First-principles data

| formula | symmetry | case | functional | remark | energy of substitution [eV] |
|---|---|---|---|---|---|
| monoclinic ThIn₂PbTe₄ | P2/m | Zn(In) (site 1 of 2), 1-in-8 replacement | r2SCAN+rVV10 | - | 1.3 |
| cubic WAl₁₂ | Im3̄ | Hg(Al), 1-in-24 replacement | PET-OMAD-S (machine-learned potential) | - | 0.5 |
| monoclinic titanium trisulphide | P2₁/m | Au(Ti), 1-in-8 replacement | r2SCAN+rVV10 | - | 6.2 |
| rhombohedral bismuth(III) telluride | R3̄m | Si(Te) (6-fold site), 1-in-21 replacement | PET-MAD-S 1.6 (machine-learned potential) | doubtful: it includes the strain energy of another functional's geometry | 2.6 |
| Pd3In | Pm-3m | Li substituting for In, 1 in 8 | BEEF-vdW | doubtful: it includes the strain energy of another functional's geometry | 0.8 |
| orthorhombic Cu₂FeGeSe₄ | Fmm2 | Ga(Ge), 1-in-4 replacement | PBEsol | - | -0.8 |
| tetragonal calcium nickel nitride | P4₂/mmc | Cu(Ni), 1-in-8 replacement | PBEsol | - | 0.6 |
| Ti2WAl | P4/mmm | Zn substituting for Al, 1 in 8 | PBEsol | - | 0.6 |
| tetragonal TiAu₂Cu | P4/mmm | Pt(Au), 1-in-16 replacement | r2SCAN | doubtful: the cells may differ in a second way, such as a distortion that only some of them made, so their differences needn't come from the stated change | -0.7 |
| chalcopyrite silver aluminum disulfide | I4̄2d | Rh(Al), 1-in-8 replacement | PET-OMat-S+D3(BJ) (machine-learned potential) | - | 3.8 |
| Ti4VGe3 | C2/c | Mo substituting for V, 1 in 4 | r2SCAN | - | 0.2 |
| VW4CN4 | P3m1 | F substituting for N (site 4 of 4), 1 in 16 | PBEsol | - | 1.8 |